Computed values

Crystal	Theory	Remark	Result
hexagonal Y₅Ge₃(10-10)/cubic Cu(110) interface, coincidence cell 2	r²SCAN+rVV10	-	W_sep 3.03 J m-2; minimum interfacial distance 2.64 angstrom; work function difference (Y₅Ge₃ minus Cu) -1.49 eV
tetragonal TiH₂(101)/monoclinic BiVO₄(11-1) interface	r²SCAN+rVV10	this method failed a lab check: work of separation	W_sep 0.852 J m-2
trigonal Cs₂PtC₂(10-10)/monoclinic Cu₂SiSe₃(010) interface	r²SCAN+rVV10	-	W_sep 0.425 J m-2; minimum interfacial distance 3.51 angstrom; interface dipole (ID) -2.18 eV
rhombohedral Tl₂O(0001)/hexagonal Ba₄Ta₂O₉(0001) interface	r²SCAN+rVV10	-	W_sep 0.226 J m-2; minimum interfacial distance 3.59 angstrom; interface dipole (ID) 0.493 eV
monoclinic Y₂SiO₅(11-1)/orthorhombic RuAl₂(001) interface	r²SCAN+rVV10	-	W_sep 1.22 J m-2; minimum interfacial distance 1.82 angstrom; interface dipole (ID) -1.72 eV
cubic Ta(110)/orthorhombic ZnSiN₂(010) interface, coincidence cell 2	r²SCAN+rVV10	this method failed a lab check: work of separation	W_sep 3.29 J m-2
cubic K(110)/cubic AlP(110) interface	r²SCAN+rVV10	this method failed a lab check: work of separation	W_sep 0.703 J m-2
I4/m Ti4O5(001) on Im-3m Mo(100), fit 2	r²SCAN+rVV10	-	W_sep 3.37 J m-2; minimum interfacial distance 2.14 angstrom; work function difference (Ti₄O₅ minus Mo) -1.99 eV
cubic Pd(111)/hexagonal Mn₅Ge₃(0001) interface	r²SCAN+rVV10	-	W_sep 3.72 J m-2; minimum interfacial distance 2.46 angstrom; work function difference (Pd minus Mn₅Ge₃) 0.891 eV
cubic CuCl(110)/cubic ZrO₂(110) interface, coincidence cell 2	r²SCAN+rVV10	-	W_sep 0.652 J m-2; minimum interfacial distance 1.94 angstrom; interface dipole (ID) 1.73 eV
tetragonal PtS(100)/cubic Ge(111) interface	r²SCAN+rVV10	-	W_sep 1.73 J m-2; minimum interfacial distance 2.43 angstrom; interface dipole (ID) -0.138 eV
LiGaO₂(010) covered by Sb(0001)	r²SCAN+rVV10	this method failed a lab check: a work of adhesion's change between two substrates	W_sep 0.440 J m-2
Ta₂O₅(100) covered by In(101)	r²SCAN+rVV10	this method failed a lab check: a work of adhesion's change between two substrates	W_sep 0.510 J m-2; adhesion energy W_ad (capped at twice the metal's surface energy) 0.513 J m-2; contact angle θ 90.4 °
cubic LaBi(100)/orthorhombic NiSi(001) interface	r²SCAN+rVV10	-	W_sep 1.52 J m-2; minimum interfacial distance 2.63 angstrom; work function difference (LaBi minus NiSi) -0.775 eV
cubic Li(100)/cubic VH₂(111) interface	r²SCAN+rVV10	-	W_sep 1.26 J m-2; minimum interfacial distance 2.09 angstrom; work function difference (Li minus VH₂) -1.59 eV
cubic Pd(110)/hexagonal CaP(10-10) interface	r²SCAN+rVV10	this method failed a lab check: work of separation	W_sep 3.03 J m-2